rev-vdW-DF2 predicts that Ni/Si-terminated NiSi(111) with adsorbed CH3CCHCCH has a shortest bond from adsorbate C to surface Si of 1.87 Å, a shortest bond from adsorbate C to surface Ni of 2.09 Å and a longest C-C bond length within the adsorbate of 1.50 Å.